Simulation summary

InP (F-43m) with Te on 6.25% of the P sites (1.2×10²¹ cm⁻³), periodic array of neutral dopants, at the undoped r2SCAN+rVV10 lattice, no spin-orbit coupling by TASK on r²SCAN geometries (remark: not checked against measurements) → Fermi level above the conduction band edge (undoped host with as many electrons in rigid bands) 0.859 eV, density of states at the Fermi level (undoped host with as many electrons in rigid bands) 6e+21 per eV per cm³
β-Ga2O3:Sn (C2/m) with [Sn] = 3.2×10²¹ cm⁻³ (8.33% of the Ga sites), neutral dopant in a periodic supercell, site coordinated by 6 O, undoped r2SCAN lattice parameters, Cs site symmetry, without SOC by HSE06 on r²SCAN geometries (remark: not checked against measurements; the Fermi level is uncertain) → Fermi level above the conduction band edge 1.962 eV
Te-doped Si3Ge (P-4m2, 2.08% of Si sites substituted, 7.5×10²⁰ cm⁻³), ordered alloy, periodic array of neutral dopants, site beside 2 Si and 2 Ge, at the undoped r2SCAN lattice, site symmetry mm2, no spin-orbit coupling by r2SCAN meta-GGA (remark: not checked against measurements; another form is close in energy, and other methods may prefer it) → Fermi level above the conduction band edge (undoped host with as many electrons in rigid bands) 0.539 eV, density of states at the Fermi level (undoped host with as many electrons in rigid bands) 7e+21 per eV per cm³
InAs (F-43m) with Te on 3.12% of the As sites (5.6×10²⁰ cm⁻³), periodic array of neutral dopants, at the undoped r2SCAN+rVV10 lattice, no spin-orbit coupling by LAK on r²SCAN geometries (remark: not checked against measurements; the sampled k-points may miss some valleys) → Fermi level above the conduction band edge (undoped host with as many electrons in jellium) 1.182 eV
SnO2 (P42/mnm) doped on the O site at an atomic ratio Cl/(Cl+O) of 2.08% (1.1×10²¹ cm⁻³), host at its undoped r2SCAN lattice constants, regularly spaced neutral dopants with local mm2 symmetry, without spin-orbit effects by LAK on r²SCAN geometries (remark: not checked against measurements; another form is close in energy, and other methods may prefer it) → Fermi level above the conduction band edge (undoped host with as many electrons in rigid bands) 1.250 eV, density of states at the Fermi level (undoped host with as many electrons in rigid bands) 1.8e+21 per eV per cm³
InGaZnO4 (R3m) with Nb on 6.25% of the Zn sites (7.7×10²⁰ cm⁻³), crystal with Ga and Zn in separate layers, periodic array of neutral dopants, at the undoped r2SCAN lattice, no spin-orbit coupling by LAK on r²SCAN geometries (remark: not checked against measurements; dopant states pin the Fermi level, so the carrier count is an estimate) → Fermi level above the conduction band edge 1.128 eV
F-43m SiGe host with antimony incorporated at 3.12% of the silicon lattice positions (7.3×10²⁰ cm⁻³), long-range-ordered alloy, regularly spaced neutral dopants, constrained to the pristine r2SCAN cell, no SO coupling by TASK on r²SCAN geometries (remark: not checked against measurements) → Fermi level above the conduction band edge (undoped host with as many electrons in rigid bands) 0.237 eV, density of states at the Fermi level (undoped host with as many electrons in rigid bands) 4.6e+21 per eV per cm³
4H-SiC:Sb (P63mc, 1.56% of Si sites, [Sb] = 7.6×10²⁰ cm⁻³), neutral impurity under periodic boundary conditions, hexagonal-layer site surrounded by 4 C, site-symmetry group 3m, cell held at the undoped r2SCAN lattice, without spin-orbit coupling by HSE06 on r²SCAN geometries (remark: not checked against measurements; another form is close in energy, and other methods may prefer it) → Fermi level above the conduction band edge (undoped host with as many electrons in rigid bands) 0.288 eV, density of states at the Fermi level (undoped host with as many electrons in rigid bands) 5.6e+21 per eV per cm³
F-43m InP host with sulfur incorporated at 3.7% of the phosphorus lattice positions (7.3×10²⁰ cm⁻³), ordered doping with neutral centers, lattice parameters constrained to undoped r2SCAN+rVV10 values, excluding spin-orbit coupling by r2SCAN meta-GGA (remark: not checked against measurements) → Fermi level above the conduction band edge (undoped host with as many electrons in rigid bands) 0.949 eV, density of states at the Fermi level (undoped host with as many electrons in rigid bands) 4.5e+21 per eV per cm³
ZnO:Nb (P6_3mc, N_Nb = 8.8×10²⁰ cm⁻³, substitutional on 2.08% of the Zn sublattice), periodic array of neutral dopants, at the undoped r2SCAN lattice, site symmetry m, no spin-orbit coupling by TASK on r²SCAN geometries (remark: not checked against measurements; another form is close in energy, and other methods may prefer it; the Fermi level is uncertain; dopant states pin the Fermi level, so the carrier count is an estimate) → Fermi level above the conduction band edge 1.253 eV
Bi-doped Si3Ge (P-4m2, 2.08% of Si sites substituted, 7.5×10²⁰ cm⁻³), ordered alloy, periodic array of neutral dopants, site beside 2 Si and 2 Ge, at the undoped r2SCAN lattice, site symmetry mm2, no spin-orbit coupling by HSE06 on r²SCAN geometries (remark: not checked against measurements; another form is close in energy, and other methods may prefer it) → Fermi level above the conduction band edge (undoped host with as many electrons in rigid bands) 0.404 eV, density of states at the Fermi level (undoped host with as many electrons in rigid bands) 4.1e+21 per eV per cm³
F-43m InP host with selenium incorporated at 3.12% of the phosphorus lattice positions (6.1×10²⁰ cm⁻³), ordered doping with neutral centers, lattice parameters constrained to undoped r2SCAN+rVV10 values, excluding spin-orbit coupling by HSE06 on r²SCAN geometries (remark: not checked against measurements; the sampled k-points may miss some valleys) → Fermi level above the conduction band edge (undoped host with as many electrons in jellium) 0.990 eV